Simulation summary

wurtzite AlN [P63mc], Hf on Al's site next to O on N's site, charge -1, Cs symmetry
functional: RPBE at r2SCAN's lattice
mean distance from O to 2 Al neighbours (for the defect's O): 1.789 Å